Computed values

tetragonal NiVBaP<sub>2</sub> (I-4m2) | LDA | magnetic moment per atom: 0.2 μB/atom